hybrid DFT (HSE06) gives CuSn₂ (0 0 1) [No. 62] (17.6 Å thick film) a computed band-gap energy of 0.00 eV. N12 gives CuInSn (1 0 0) [No. 129] (11.2 Å thick film) (remark: doubtful) an electronic density of states near the Fermi level (within about 0.2 eV) of 0.448 states/eV per atom. HISS gives Ni₆PtZn₂ (1 0 0) [No. 12] (15.1 Å thick film) (remark: doubtful: it includes the strain energy of another functional's geometry) a surface formation energy of 0.59 J m-2. DFT (PBEsol) predicts that KNaSmNbO5 [P4/nmm] has a cell length a of 5.646 Å, a c-axis length of 8.241 Å, a theoretical density of 4.871 g/cm3, a mean nearest-neighbour (NN) spacing of 2.113 Å and a shortest interatomic distance of 1.845 Å. DFT (PBEsol) gives In₂NbRh₃ [No. 123] a single-crystal elastic constant C33 of 256.2 GPa, a single-crystal elastic constant C44 of 102.9 GPa, a Voigt-Reuss-Hill Poisson ratio ν_VRH of 0.326, a longitudinal sound velocity vl (polycrystalline) of 5.188 km s⁻¹, a polycrystalline transverse sound velocity of 2.638 km s⁻¹ and a θD from the mean sound velocity of 349.8 K. v2-sregTM predicts that C₄Hf₂TaV [No. 166] has an electronic density of states near the Fermi level (within about 0.4 eV) of 0.332 states/eV per atom. DFT (PBEsol) gives TiV [No. 129] an electronic density of states near the Fermi level (within about 0.4 eV) of 1.567 states/eV per atom. DFT (r2SCAN) gives a substitutional iron impurity at the titanium site in STi [No. 194] (1 in every 18 substituted) (remark: doubtful: the cells may be in different spin or electronic states, so their differences needn't come from the stated change) a cell length a of 3.312 Å, a c-axis length of 6.341 Å, an avg. dopant–NN distance (6 neighbors) of 2.471 Å and an atomic volume change ΔΩ/Ω0 of 1.571 %. DFT (r2SCAN) predicts that a neutral rubidium monovacancy in CaCl₃Rb [No. 161] (periodic cell with 30 atoms) has an average outward breathing displacement of the defect's nearest neighbours of 0.116 Å and a max. displacement of host atoms of 0.175 Å. hybrid DFT (HSE06) gives neutral antisite titanium on the aluminum sublattice in AlCu₂Ti [No. 10] (supercell size: 36 atoms, reference: pure elements) (remark: doubtful: it includes the strain energy of another functional's geometry) a defect formation energy of 0.51 eV. hybrid DFT (HSE06) gives Al₄As₆BiGa₄Sb [No. 6] (remark: doubtful: it includes the strain energy of another functional's geometry) an energy relative to the composition-weighted average of Ga₂Al₂As₃Sb and Ga₂Al₂As₃Bi in their R3m forms of 3.000 meV atom⁻¹. DFT (PBEsol) gives Sb substituting for Te (site 4 of 4) in MgCd4SeTe4 [Cm] (12.5% Sb) a computed width of the largest electronic gap close to EF of 0.591 eV and a computed occupied-unoccupied gap of 0.000 eV.